Computed values

Calculations on tin at the aluminum position in AlV₃Zr₂ (R3̄m, No. 166) (1 of 4 replaced) with PET-MAD-S 1.6 (machine-learned potential) yield a substitution energy E_sub of -0.16 eV.
With PBEsol, we obtain for a neutral vacancy on the gallium sublattice (site 1 of 2) in SnGa₃V₁₂ (Pmmm, No. 47) (calculated in a cell of 32 atoms) an electronic DOS in a window of about ±0.4 eV centered on the Fermi energy of 1.331 states/eV per atom.
Calculations on Zn₅NbHf₄ (P4/mmm, No. 123) with optB88-vdW (remark: doubtful: it includes the strain energy of another functional's geometry) yield a formation enthalpy of -0.13 eV atom⁻¹.
Calculations on a (101) film of Ga₂PdSc₃ (~9 Å thick ({310} of the parent cubic lattice), outermost Ga replaced by Al) with MS-PBEl yield an electron work function of 3.35 eV.